When the band of the skeletal bend at C bonded to two C, Co and N (mixed with the skeletal bend at CH bonded to two C and Co; the 2nd highest in wavenumber of 3 such; one mode per cell) at the reacting site after the step aniline → NHPh* + H* (aniline dissociates at a bond to H) on bare Co(0001) (0.8 nm² cell) is calculated with DFT-PBEsol (remark: such values missed their lab check in r2SCAN+rVV10; the product may have lower forms), the harmonic wavenumber is 482 1/cm.
When the band of the symmetric Rh-N stretch of N bonded to two C and two Rh (mixed with the motion of the slab's own bonds; one mode per cell) at the reacting site after the step SiMe3(NMe2) → SiMe3* + NMe2* on bare rhodium (111) substrate (1.0 nm² per periodic cell) is calculated with r2SCAN+rVV10 (remark: such values missed their lab check in r2SCAN+rVV10; the product may have lower forms), the harmonic wavenumber is 315 1/cm and the harmonic band position after H → D exchange is 290 1/cm.
We ran DFT-PBEsol on the band of the up-and-down vibration of H bonded to three Ir (one mode per cell) at the reacting site before the step NMe2* + H* → HNMe2 (earlier: HNMe2 dissociates at a bond to H) on bare iridium (111) substrate (1.0 nm² per periodic cell) (remark: such values missed their lab check in r2SCAN+rVV10) and found that its harmonic wavenumber is 1195 1/cm.
When a Mg_C-B_C pair in C (No. 227) (charge 0, Cs but nearly C3v symmetry, local vibrational mode: the 2nd highest of 2) is calculated with RPBE at r2SCAN's lattice, the harmonic wavenumber is 1367 1/cm.
We ran rev-vdW-DF2 on the band of the Si-N stretch of NH2 bonded to Si (one mode per cell) at the reacting site after the step N-H* + Hf(NEtMe)4 → N-Hf(NEtMe)3* + HNEtMe on α-cristobalite SiO2(101) surface with 4.9 NH2/nm² (1.6 nm² per periodic cell) (remark: such values missed their lab check in r2SCAN+rVV10; one of several forms of this termination; the product may have lower forms) and found that its harmonic wavenumber is 900 1/cm.
When As on Ga's site next to B on Ga's site in zinc-blende GaAs (F-43m) (charge +2, Cs symmetry, local vibrational mode: the 3rd highest of 3) is calculated with HSE06 at r2SCAN's lattice, the harmonic frequency calculated in the 64-atom host supercell with one k-point is 451 1/cm.
When a Sc_Ga-Be_Ga pair in wurtzite GaN (No. 186) (charge 0, Cs symmetry, local vibrational mode: the 2nd highest of 5) is calculated with DFT (r2SCAN), the harmonic wavenumber is 788 1/cm.
We ran RPBE at r2SCAN's lattice on an O_i-Ge_La pair in A-type La2O3 (charge -1, C1 but nearly Cs symmetry, local vibrational mode: the highest of 5, mainly a stretch of Ge-O) (remark: its lab check passed, but had no case like this; the structure may be metastable in r2SCAN; the structure changed as it relaxed) and found that its harmonic wavenumber is 742 1/cm.
We ran DFT (r2SCAN) on a Vac_O-Al_Y pair in cubic Y2O3 (charge +2, C1 symmetry, local vibrational mode: the highest of 3) (remark: its lab check passed, but had no case like this; the structure may be metastable in r2SCAN) and found that its harmonic wavenumber is 665 1/cm and its harmonic LVM frequency with one ¹⁶O located 1.82 Å from the defect Al replaced by ¹⁸O is 660 1/cm.
We ran RPBE at r2SCAN's lattice on a N_i-B_Al pair in wurtzite AlN (No. 186) (charge +2, Cs symmetry, local vibrational mode: the highest of 5, shared by the defect's N and B) and found that its harmonic wavenumber is 1328 1/cm.
We ran DFT (r2SCAN) on C on As's site next to interstitial H in CuAu-I ordered InGaAs2 (P-4m2) (In and Ga in alternate (001) planes (the real alloy is mostly random), charge 0, Cs symmetry, local vibrational mode: the highest of 6, mainly a stretch of C-H) (remark: the structure may be metastable in r2SCAN) and found that its harmonic wavenumber is 2855 1/cm, its harmonic frequency calculated in the 64-atom host supercell with one k-point is 2882 1/cm, its ω_harm (defect H → D) is 2095 1/cm and its harmonic wavenumber ν̃ with the defect's carbon-12 atom replaced by carbon-13 is 2847 1/cm.
When a Be_Ga center in cubic GaP (charge -1, Td symmetry, local vibrational mode: the 3rd highest of 3, mostly of atoms other than the defect's Be, 3-fold degenerate, in a phonon gap) is calculated with RPBE at r2SCAN's lattice (remark: its lab check passed, but had no case like this), the harmonic frequency calculated in the 64-atom host supercell with one k-point is 284 1/cm.
We ran r2SCAN+rVV10 on a gain peak (mostly the scissor of NH2 bonded to Ge) in the infrared difference spectrum (after less before, reacting groups only, field normal to the surface, 20 cm-1 line width) of the step NH3(g) → NH2* + H* (at neighbouring atoms of two dimers in one row (bare Ge and bare Ge)) on bare silicon (001) surface with a 2×1 reconstruction (2.4 nm² per periodic cell) (remark: the product may have lower forms) and found that its harmonic wavenumber is 1554 1/cm.
We ran RPBE at r2SCAN's lattice on Be on Ga's site next to a vacancy of O in β-Ga2O3 (C2/m) (charge +1, at a 4-fold site of Ga and a 3-fold site of O, Cs symmetry, local vibrational mode: the 2nd highest of 2) (remark: its lab check passed, but had no case like this) and found that its harmonic wavenumber is 932 1/cm.
When the band of the Zn-O stretch of O bonded to two Ga and two Zn (mixed with the Zn-C stretch of CH2 bonded to C and Zn; one mode per cell) at the reacting site after the step O-H* + ZnEt2 → O-ZnEt* + C2H6 on amorphous InGaZnO4 with 6.9 OH/nm² (1.2 nm² per periodic cell) is calculated with r2SCAN+rVV10 (remark: such values missed their lab check in r2SCAN+rVV10; one small patch, and a learned potential made the glass; noisy force constants; the product may have lower forms), the harmonic wavenumber is 583 1/cm and the harmonic band position after H → D exchange is 576 1/cm.
When the band of the umbrella of CH3 bonded to N (6 modes per cell) at the reacting site after the step S-H* + Hf(NMe2)4 → S-Hf(NMe2)3* + HNMe2 on dimerized Ge(100)-(2×1) slab with one Ge–SH and one Ge–H bond per dimer (all Ge–SH on the same side of the row) (1.3 nm² per periodic cell) is calculated with DFT-PBEsol (remark: the product may have lower forms), the harmonic band position averaged over modes with intensities as weights is 1386 1/cm.
We ran rev-vdW-DF2 on the band of the Ga-C stretch of CH3 bonded to Ga (one mode per cell) at the reacting site after the step GaMe3 → GaMe2* + Me* on bare Mo(110) (1.1 nm² cell) (remark: such values missed their lab check in r2SCAN+rVV10; the product may have lower forms) and found that its harmonic wavenumber is 528 1/cm.
When the band of the bend of OH bonded to two Hf (the 3rd highest in wavenumber of 3 such; 3 modes per cell) at the reacting site before the step O-H* + O-HfCl3* → (O)2HfCl2* + HCl (earlier: HfCl4 binds at O-H and loses Cl as HCl; one surface proton had also moved) on hydroxylated monoclinic HfO2(001), with 7.6 bridging OH per nm² (1.1 nm² cell) is calculated with r2SCAN+rVV10 (remark: such values missed their lab check in r2SCAN+rVV10), the harmonic band position averaged over modes with intensities as weights is 753 1/cm and the harmonic band position after H → D exchange is 568 1/cm.
When the band of the N-H stretch of weakly hydrogen-bonded NH bonded to two Si (2 modes per cell) at the reacting site before the step Ru(dmbd)(CO)3 → Ru(dmbd)(CO)2* + CO (dmbd = 2,3-dimethylbutadiene) on (0001) face of beta-Si3N4 carrying 6.0 NH2 sites and 6.0 NH sites per nm² (1.5 nm² per periodic cell) is calculated with DFT-PBEsol (remark: such values missed their lab check in r2SCAN+rVV10), the harmonic band position averaged over modes with intensities as weights is 3161 1/cm.
We ran RPBE at r2SCAN's lattice on C on Si's site next to interstitial H in 3C-SiC (F-43m) (3C polytype, charge +1, C3v symmetry, local vibrational mode: the 2nd highest of 4, 2-fold degenerate) (remark: may lie within the host's longitudinal optical band) and found that its harmonic frequency calculated in the 90-atom host supercell with one k-point is 1001 1/cm.
When a H_i-Vac_P pair in ZB InP (charge 0, C2v symmetry, local vibrational mode: the 3rd highest of 3, a bend or wag of H across its bonds to In and In) is calculated with DFT (r2SCAN) (remark: the cell may be too small; may depend on the cell's size and k-points), the harmonic wavenumber is 598 1/cm and the ω_harm (defect H → D) is 430 1/cm.
When a Na_Zn-Al_Zn pair in zinc-blende ZnS (charge 0, Cs symmetry, local vibrational mode: the highest of 5 found about its light atoms, mainly a stretch of S-Al) is calculated with DFT (r2SCAN) (remark: the defect has a further local mode, which wasn't calculated), the harmonic wavenumber is 469 1/cm, the harmonic frequency calculated in the 64-atom host supercell with one k-point is 470 1/cm and the harmonic LVM frequency with S-34 replacing one S-32 atom located 2.22 Å from the defect's Al atom is 464 1/cm.
We ran rev-vdW-DF2 on the band of the bend of OH bonded to two Al (the highest in wavenumber of 3 such; one mode per cell) at the reacting site after the step O-H* + O-MoF5* → (O)2MoF4* + HF (earlier: MoF6 binds at O-H and loses F as HF) on hydroxylated α-Al2O3(0001) slab bearing 15.3 bridging OH per square nanometer of surface (1.4 nm² per periodic cell) (remark: such values missed their lab check in r2SCAN+rVV10; the product may have lower forms) and found that its harmonic wavenumber is 1045 1/cm.